Computed values

crystal & space group & experiment & functional & result \\
\hline
SrCuZnGaS4 & P31 & - & r2SCAN & ρ$_{calc}$ 4.04 g cm⁻³; energy relative to competing phases 55 meV per atom; atomisation energy per atom 3.89 eV per atom \\
BaSc2Os & P4/nmm & - & r2SCAN & ρ$_{calc}$ 5.06 g cm⁻³; atomisation energy per atom 4.78 eV per atom; DOS(E$_F$) 0.56 per eV per atom \\
HgW$_5$Ta$_2$Ti & P4/nmm & - & r2SCAN & ρ$_{calc}$ 16.67 g cm⁻³; energy relative to competing phases 10 meV per atom; atomisation energy per atom 6.87 eV per atom; DOS(E$_F$) 0.36 per eV per atom \\
Ti$_4$PtTe$_8$ & P$\bar{3}$m1 & - & r2SCAN & ρ$_{calc}$ 6.94 g cm⁻³; energy relative to competing phases 78 meV per atom; atomisation energy per atom 4.01 eV per atom; DOS(E$_F$) 0.44 per eV per atom \\
Cs$_2$NH$_2$ & C2 & - & r²SCAN+rVV10 & ρ$_{calc}$ 2.50 g cm⁻³; energy relative to competing phases 30 meV per atom; atomisation energy per atom 2.53 eV per atom; DOS(E$_F$) 0.26 per eV per atom \\
RuCa$_6$O$_8$ & Fm$\bar{3}$m & - & r2SCAN & ρ$_{calc}$ 3.72 g cm⁻³; energy relative to competing phases 10 meV per atom; atomisation energy per atom 5.60 eV per atom \\
TcLa$_6$O$_{12}$ & R$\bar{3}$ & - & r2SCAN & ρ$_{calc}$ 6.15 g cm⁻³; atomisation energy per atom 6.64 eV per atom \\
TaZr$_2$C$_2$N & P$\bar{3}$m1 & - & r2SCAN & ρ$_{calc}$ 9.24 g cm⁻³; energy relative to competing phases -17 meV per atom; atomisation energy per atom 7.83 eV per atom; DOS(E$_F$) 0.27 per eV per atom \\
trinickel boride & I$\bar{4}$ & Ni3B (Pnma): density 8.17 g/cm³ (298 K) & r2SCAN & ρ$_{calc}$ 8.58 g cm⁻³; atomisation energy per atom 5.24 eV per atom; DOS(E$_F$) 0.666 per eV per atom \\
TaCuAg$_2$Te$_4$ & P$\bar{4}$2m & - & r2SCAN & ρ$_{calc}$ 6.51 g cm⁻³; energy relative to competing phases -6 meV per atom; atomisation energy per atom 3.62 eV per atom \\
MgCa$_5$O$_6$ & P$\bar{3}$m1 & - & r2SCAN & ρ$_{calc}$ 3.42 g cm⁻³; energy relative to competing phases 50 meV per atom; atomisation energy per atom 5.56 eV per atom \\
ZnIr$_2$Te & P4/nmm & - & r2SCAN & ρ$_{calc}$ 12.19 g cm⁻³; energy relative to competing phases 164 meV per atom; atomisation energy per atom 4.62 eV per atom; DOS(E$_F$) 0.36 per eV per atom \\